DFT results

Formula  System  Method  Remark  Result
initially bare monoclinic HfO2(-111), after adsorbing 6.9 HBr per nm²  reaction HBr(g) → HBr(surface, split or whole), 1.31 nm² cell  rev-vdW-DF2//r2SCAN+rVV10  not checked against measurements; a rebuilt layer, which a real surface needn't reach  integral reaction energy at this coverage, averaged from zero coverage -1.24 eV; mean energy change of the reaction on going from 5.3 nm⁻² to this coverage -0.55 eV
initially unpassivated copper (110) surface with chlorine adsorbed to an areal density of 1.4 atoms/nm²  reaction HCl(g) → Cl(surface) + 1/2 H2(g), surface area of 0.72 nm² per cell  r2SCAN+rVV10  this method missed its lab check  integral reaction energy at this coverage, averaged from zero coverage -1.58 eV
H/Si(111), coverage 3.9 H nm⁻², adsorbed on the clean 2×2 adatom/rest-atom reconstruction  reaction H(g) → H(surface), surface area of 1.53 nm² per cell  RPBE//r2SCAN+rVV10  r2SCAN+rVV10 missed its lab check on metals  integral reaction energy at this coverage, averaged from zero coverage -3.02 eV